DFT results

DFT-r2SCAN gives a (110)-oriented surface of Ti₂SiGe (P2/m, no. 10) (d_slab = 4.5 Å) (remark: doubtful: it includes the strain energy of another functional's geometry) a surface energy of 1.27 J m⁻². MACE-MPA-0 (machine-learned potential) predicts that a (112̄0)-oriented surface of AgInGe₂O₆ (R3̄, no. 148) (d_slab = 5.2 Å) has a surface energy of 0.38 J m⁻². MACE-MPA-0 (machine-learned potential) predicts that the (100) surface of Au5Ag (C2/m) (7.2 Å film) has a surface energy of 0.62 J m⁻². SevenNet-0 (machine-learned potential) gives a (110)-oriented surface of RuIrGeSi (P4mm, no. 99) (d_slab = 8.2 Å) a surface energy of 1.01 J m⁻². DFT-PBE predicts that a (101)-oriented surface of cupric oxide (CuO) (P4₂/mmc, no. 131) (d_slab = 10.1 Å) has a surface energy of 0.65 J m⁻². PET-OMAD-S (machine-learned potential) gives a (112̄0)-oriented surface of NiAs-type zirconium monotelluride (d_slab = 3.7 Å) a surface energy of 0.84 J m⁻². MACE-MPA-0 (machine-learned potential) gives the (010) surface of Mo2C (Pbcn) (6.1 Å film) a surface energy of 2.92 J m⁻². DFT-PBEsol gives the (11-20) surface of B2NP (R3m) (10.2 Å film) (remark: doubtful: it includes the strain energy of another functional's geometry) a surface energy of 0.60 J m⁻². DFT-PBE gives a (100)-oriented surface of β-NaFeO2-type zinc germanium nitride (d_slab = 8.3 Å) a surface energy of 1.53 J m⁻². r2SCAN+D3(BJ)-ATM predicts that the (100) surface of tetragonal ZrOS (P4/nmm) (10.7 Å film) has a surface energy of 1.16 J m⁻². PET-OMAD-S (machine-learned potential) gives the (11-20) surface of Ge4SiC3 (P3m1) (8.4 Å film) a surface energy of 1.01 J m⁻². PET-OMat-S (machine-learned potential) predicts that a (112̄0)-oriented surface of CuPt-ordered Ga₂AsSb (R3m, no. 160) (d_slab = 6.4 Å) has a surface energy of 0.47 J m⁻². r2SCAN+rVV10 gives a (100)-oriented surface of BaMgSi (P4/nmm, no. 129) (d_slab = 11.5 Å) (remark: doubtful: it includes the strain energy of another functional's geometry) a surface energy of 0.96 J m⁻². PET-OMat-S (machine-learned potential) predicts that the (001) surface of RbBSe3 (P21/c) (8.9 Å film) has a surface energy of 0.16 J m⁻². SevenNet-0 (machine-learned potential) predicts that the (111) surface of Ru (Fm-3m) (10.9 Å film) has a surface energy of 2.96 J m⁻². DFT-PBEsol predicts that a (101̄1)-oriented surface of alpha-gallium oxide (R3̄c, no. 167) (d_slab = 6.2 Å) has a surface energy of 0.82 J m⁻².